Simulation summary

- C on Si's site with added H near the interface of nitrided SiO2 on the polar faces of 4H-SiC, 3.2 Å inside 4H-SiC at interface 1 with nitrided SiO2 (Si face, (0001)): DFT (r2SCAN) (remark: one site in one model; not checked against measurements) binding energy with respect to atomic H (positive = exothermic binding), q = -1 → -1 3.46 eV, energy cost of removing the bound H as a free atom with EF at the conduction band edge of 4H-SiC 3.46 eV